According to RPBE//rev-vdW-DF2, the reaction RuCp2* → Ru(Cp)* + (Cp)* on Ru(0001) precovered with 7.5 H per nm² (1.59 nm² cell) (remark: DFT didn't follow the whole path; the clean surface's value is doubtful) has a TS energy shift, covered minus clean surface, gas-referenced of 0.54 eV.

According to RPBE//rev-vdW-DF2, the reaction Ir(EtCp)(cod)* → Ir(cyclo[CCH2CH2CHCHCH2CH2CH])(EtCp)* + H* on Ir(111) precovered with 5.6 NH per nm² (1.61 nm² cell, cod: 1,5-cyclooctadiene) (remark: the layer has a lower arrangement that the search missed; the layer rearranges into a higher form than its reference, and a lower one may exist; the search may have missed a lower arrangement of the layer; it binds differently on the clean surface) has a TS energy shift, covered minus clean surface, gas-referenced of 1.13 eV.

At the optB88-vdW//rev-vdW-DF2 level, H$_2$* dissociation to 2 H* on Mo(110) pre-covered with 8.0 O atoms/nm² (1.12 nm² cell) (remark: the same calculation in rev-vdW-DF2 missed its lab check on clean surfaces' barriers; getting through the layer probably has a higher barrier; it binds differently on the clean surface) shows a TS energy shift, covered minus clean surface, gas-referenced of 0.23 eV.

According to optB88-vdW//rev-vdW-DF2, the reaction H2* → 2 H* on Rh(111) precovered with 2.5 acac per nm² (1.57 nm² cell, acac: acetylacetonate) (remark: the same calculation in rev-vdW-DF2 missed its lab check on clean surfaces' barriers; the clean surface's cell may differ in width) has a TS energy shift, covered minus clean surface, gas-referenced of 0.14 eV.